First-principles data

Formula & Symmetry & Case & Functional & Result \\
\hline
Na$_{2}$NiZnO$_{4}$ & P2/m & +1.2% uniaxial strain parallel to [100] & vdW-DF-C09 & density of electronic states g(E) within roughly 0.2 eV on either side of the Fermi level 0.313 states/eV per atom \\
CaAuMgSi$_{2}$ & I-4m2 & - & PBEsol & density of electronic states g(E) within roughly 0.2 eV on either side of the Fermi level 0.213 states/eV per atom; G$_{Hill}$ 49.04 GPa; polycrystalline Young's modulus (Hill) 122.2 GPa; elastic modulus C$_{11}$ 135.3 GPa; elastic modulus C$_{12}$ 43.15 GPa; elastic modulus C$_{13}$ 49.84 GPa \\
TaTiMo$_{2}$P$_{4}$ & Amm2 & - & PBEsol & density of electronic states g(E) within roughly 0.2 eV on either side of the Fermi level 0.354 states/eV per atom; G$_{Hill}$ 131.2 GPa; polycrystalline Young's modulus (Hill) 324.7 GPa; Poisson's ratio (Hill) 0.237; polycrystalline longitudinal sound velocity 7.012 km/s; speed of sound (shear waves, polycrystal) 4.116 km/s \\
TiTaNb2N4 & P4mm & on the lattice of HfTaNb2N4 & LDA & density of electronic states g(E) within roughly 0.2 eV on either side of the Fermi level 0.468 states/eV per atom \\
SrPt$_{4}$Ag & F-43m & in the CaPt$_{4}$Ag lattice & PBEsol & density of electronic states g(E) within roughly 0.2 eV on either side of the Fermi level 0.582 states/eV per atom; orientationally averaged unscreened plasma frequency 4.145 eV; direction-averaged ρλ 15.23 10⁻¹⁶ Ω m² \\
ZrIrPtAu & Pmmm & - & LDA & density of electronic states g(E) within roughly 0.2 eV on either side of the Fermi level 0.115 states/eV per atom \\
NbV$_{2}$Pd$_{3}$ & P4/mmm & - & OFR2 & density of electronic states g(E) within roughly 0.2 eV on either side of the Fermi level 0.901 states/eV per atom \\
LaPdGe2Si & I4mm & - & OFR2 & density of electronic states g(E) within roughly 0.2 eV on either side of the Fermi level 0.259 states/eV per atom \\